Calculated properties

With r²SCAN, we obtain for a substitutional P impurity at the C site (site 1 of 2) in 4H-CSi (-1.6% biaxial strain in the (0001) plane, 1/16 doping) (remark: doubtful: it includes the strain energy of another functional's geometry) a substitution energy E_sub of 3.76 eV. With r²SCAN, we obtain for In substituting for Ge in Sc2Ge2Te5 [P-3m1] (1 in 8) (remark: doubtful: it includes the strain energy of another functional's geometry) a substitution energy E_sub of -0.55 eV. With r²SCAN, we obtain for a substitutional N impurity at the O site (site 1 of 3) in O₈TiV₃ [Cmmm] (1-in-16 replacement) (remark: doubtful: it includes the strain energy of another functional's geometry) a substitution energy E_sub of 3.11 eV. Calculations on a substitutional Hg impurity at the Al site in AlNi [R3̄m] (1-in-16 replacement) with LDA (remark: doubtful: it includes the strain energy of another functional's geometry) yield a substitution energy E_sub of 1.49 eV.